Formula, Symmetry, Case, Theory, Density of states at the Fermi energy per conductor atom [states/(eV atom)]
hexagonal ruthenium, No. 194, "suspended (0001)-oriented film, 1.71 nm in thickness,, 8 atomic layers thick, top surface covered by an ordered hydrogen overlayer at 7.9 atoms nm⁻²", PBEsol on rescaled r²SCAN geometries, 0.897